Formula & Space group & Case & Functional & Remark & Result \\
\hline
tetragonal CuCo₃ (110) surface & P4/mmm, No. 123 & 8.7 Å slab & r²SCAN & - & average DOS within approximately ±0.2 eV of the Fermi level 0.741 states/eV per atom; spin polarization around the Fermi energy -59.53 %; highest spin magnetic moment among all atomic sites 1.998 μ_B \\
orthorhombic InAu₃Y₃Mg₂ (010) surface & Amm2, No. 38 & 13.0 Å slab & GGA-PBEsol & - & average DOS within approximately ±0.2 eV of the Fermi level 0.860 states/eV per atom \\
orthorhombic ordered Sn₀.₂₅Si₀.₇₅ (100) surface & Pmmn, No. 59 & hydrogen-terminated film, 6.0 Å thick & HSE & - & z_max − z_min of the non-H nuclei in the slab 4.094 Å; smallest separation between two non-hydrogen atoms 2.341 Å \\
orthorhombic Cu₂SiSeTe₂ & Cmc2₁, No. 36 & - & GGA-PBEsol & without LO-TO splitting & highest-frequency Γ mode without LO–TO splitting 359 cm⁻¹ \\
rock-salt ScSe & Fm-3m & (110) surface, 21.0 Å film & LDA & - & WF 3.38 eV \\
monoclinic Ag₂RhSr₄ (110) surface & C2/m, No. 12 & 4.4 Å slab & r²SCAN & - & average nearest-neighbor distance ⟨dNN⟩ 2.831 Å; slab thickness between the outermost nuclei 5.165 Å; shortest nearest-neighbor distance 2.584 Å \\
tetragonal ZnAuMg₂Ba & I4mm, No. 107 & neutral Ba vacancy (V_Ba), vs. pure elements, 25 atoms/cell & LAK & doubtful: it includes the strain energy of another functional's geometry & E_f 2.29 eV \\
Bi2Si3O9 & P63/m & Er substituting for Bi, 1 in 4 & GGA-PBEsol & - & energy of substitution -4.96 eV \\
orthorhombic Ag₂CsBr₃ & Cmcm, No. 63 & Br-site S (S_Br) (4-fold site), 1 out of 12 & LDA & - & net spin magnetization integrated over the cell 0.988 μ_B; highest spin magnetic moment among all atomic sites 0.386 μ_B \\
hexagonal Ca₅Sb₃ & P6₃/mcm, No. 193 & Sb-site In (In_Sb), 1 out of 12 & r2SCAN+SOC & doubtful: it includes the strain energy of another functional's geometry & energy of substitution 1.85 eV \\
monoclinic ordered PdTeSe₀.₅S₀.₅ & P2₁, No. 4 & - & GGA-PBEsol & - & volume 22.2 Å3/atom \\
CsInVCl6 & P312 & neutral V interstitial, 27-atom cell & LDA & not the ground state; doubtful: the moment doesn't fit the electron count, so bands are partly filled on this k-mesh & net spin magnetization integrated over the cell 8.269 μ_B; highest spin magnetic moment among all atomic sites 2.142 μ_B \\
BiSr₂I & - & (112̄0) slab, ~10 Å thick, indexed on the ordered crystal's axes, outermost Bi replaced by As & BLYP & - & ionization potential (IP) 2.63 eV \\
tetragonal Cu₄ScP₂ & P4₂/mnm, No. 136 & neutral Cu antisite on the Sc site (Cu_Sc), periodic cell with 28 atoms & r2SCAN+D3(BJ)-ATM & - & average DOS within approximately ±0.4 eV of the Fermi level 0.246 states/eV per atom \\
Nb5In2 & C2/m & (100) surface, 5.0 Å film & r²SCAN & - & specific surface energy 2.00 J/m2 \\
Sc3Pt2Sn3 & P-62m & - & PET-OMat-S (machine-learned potential) & - & C44 52.64 GPa; Hill-averaged Poisson ratio 0.296; longitudinal sound velocity vl (polycrystalline) 4.063 km s⁻¹; transverse wave speed cT in a polycrystalline solid 2.186 km s⁻¹; θD from elastic constants 264.1 K \\